formula	system	functional	remark	charge-state transition level (−/0) referenced to the VBM [eV]	charge-state transition level (−/0) under the CBM [eV]
monoclinic hafnium oxide	Lu dopant on a Hf site, net spin 1 μB at charge 0 and 0 μB at charge -1	HSE06	the same atoms are lower as another defect; the host itself traps this carrier about as well	0.51	5.21